First-principles data

r²SCAN run on Tl11K8 [R-3c] finished: energy of formation = -0.20 eV per atom
r²SCAN run on Sn2In3RhSc3 [P-62m] finished: energy of formation = -0.60 eV per atom
r²SCAN+rVV10 run on KNaAg2Se2 [P-3m1] finished: energy of formation = -0.75 eV per atom
r²SCAN run on Ga3Ru2La [P6/mmm] finished: energy of formation = -0.46 eV per atom